According to HSE06 on r²SCAN geometries, a Ga atom (bonded to 4 O at 1.82 to 1.89 Å) in amorphous form of InGaZnO4 (sample 7, generated by quenching, no defect introduced) (remark: such values missed their lab check; a learned potential made the glass; the sign means little, as η is near 1) has a ⁷¹Ga NMR quadrupolar coupling parameter C_Q of 9.6 MHz.